LDA predicts that VCr$_2$Mn$_3$ intermetallic [P4/mmm] (remark: doubtful: it includes the strain energy of another functional's geometry) has an E$_{form}$ of -0.1 eV/atom.
r2SCAN predicts that a (001) slab of lithium copper titanium sulfide Li$_2$Cu$_2$TiS$_4$ [I$\bar{4}$2m] (22.5 Å film) has a specific surface energy of 0.4 J/m2.